With r2SCAN ΔSCF on r2SCAN+rVV10 geometries, we obtain for a surface Ga atom (bonded to 5 O, and to O of the adsorbate; 1.8 Å below the adsorbate-free surface's top heavy atom) beside the adsorbed product of the step O-H* + MoO2Cl2 → O-MoO2Cl* + HCl on hydroxylated β-Ga2O3(010), with 5.8 terminal OH and 5.8 bridging OH per nm² (coverage 0.73 per nm²) (remark: its lab check passed, but had no case like this; the product may have lower forms) a ΔBE(Ga 2p3/2) vs. the substrate peak of 0.02 eV, an initial-state component of the Ga 2p3/2 binding energy shift with respect to the substrate line of -0.14 eV and a final-state component of the Ga 2p3/2 CLS (referenced to the substrate line) of 0.16 eV.
Calculations on a Ga atom (in C2H6GaO3; bonded to 2 C, and to 2 O of the surface) of the adsorbed product of the step O-GaMe2* + O3 → O-GaMe(CH2-OOOH)* (earlier: GaMe3 binds at O-H and loses Me as CH4) on (101)-oriented α-cristobalite SiO2 with a single-silanol surface concentration of 4.9 × 10¹⁴ cm⁻² (adsorbed at an areal density of 0.61/nm²) with HSE06 ΔSCF on r2SCAN+rVV10 geometries (remark: not checked against measurements; the product may have lower forms) yield a Ga 2p3/2 core-level shift with respect to Ga bound to 3 C in gaseous Ga(CH3)3 of 0.23 eV.
With HSE06 ΔSCF on r2SCAN+rVV10 geometries, we obtain for a surface Ga atom (bonded to 4 O, and to C of the adsorbate; 0.9 Å below the adsorbate-free surface's top heavy atom) beside intact adsorbed MgCp2 on pristine surface of amorphous InGaZnO4 (adsorbed at an areal density of 0.86/nm²) (remark: its lab check passed, but had no case like this; one small patch, and a learned potential made the glass; partly dissociated, with a bond stretched by over 18%; at best metastable, as a reacted form is lower) a ΔBE(Ga 2p3/2) vs. the substrate peak of -0.20 eV.
Calculations on a surface Ga atom (bonded to 3 N, and to N of the adsorbate; 0.1 Å below the adsorbate-free surface's top heavy atom) beside intact adsorbed aniline on clean (10-10) surface of GaN (adsorbed at an areal density of 1.01/nm²) with PBEsol ΔSCF on r2SCAN+rVV10 geometries (remark: its lab check passed, but had no case like this) yield a ΔBE(Ga 2p3/2) vs. the substrate peak of 0.30 eV.
Calculations on a surface Ga atom (bonded to 3 As, and to Cl of the adsorbate; 0.2 Å below the adsorbate-free surface's top heavy atom) beside reacted SiCl4 (split into Cl3Si (on As) and Cl (on Ga)) on clean (110) surface of GaAs (adsorbed at an areal density of 0.74/nm²) with PBEsol ΔSCF on r2SCAN+rVV10 geometries (remark: its lab check passed, but had no case like this; other products may be lower) yield a ΔBE(Ga 2p3/2) vs. the substrate peak of 0.17 eV.
Calculations on a Ga atom (in C4H10Ga; bonded to 2 C, and to 2 O of the surface) of the adsorbed product of the step O-H* + GaEt3 → O-GaEt2* + C2H6 on hydroxylated wurtzite ZnO(0001), with 5.6 bridging OH per nm² (coverage 0.92 per nm²) with HSE06 ΔSCF on r2SCAN+rVV10 geometries (remark: not checked against measurements; the slab has an unscreened polarization field; the product may have lower forms) yield a core-level Ga 2p3/2 binding-energy shift (relative to Ga bonded to 3 C in gaseous GaEt3) of -3.15 eV.
With HSE06 ΔSCF on r2SCAN+rVV10 geometries, we obtain for a Ga atom (bonded to 3 N) of gaseous tris(dimethylamido)gallium (Ga(NMe2)3) (isolated molecular species) (remark: its lab check passed, but lacked some of these elements) a Ga 2p3/2 core-level shift with respect to Ga bound to 3 C in gaseous Ga(CH3)3 of -0.45 eV.
Calculations on a Ga atom (in C2H7GaN; bonded to N and C, and to 2 N of the surface) of the adsorbed product of the step N-GaEt2* + NH3 → N-GaEt(NH2)* + C2H6 (earlier: GaEt3 binds at N-H and loses Et as C2H6) on (0001) face of beta-Si3N4 bearing 6.0 NH2 and 6.0 NH species per square nanometre (adsorbed at an areal density of 0.67/nm²) with PBEsol ΔSCF on r2SCAN+rVV10 geometries (remark: not checked against measurements; the product may have lower forms) yield a core-level Ga 2p3/2 binding-energy shift (relative to Ga bonded to 3 C in gaseous GaEt3) of -2.12 eV.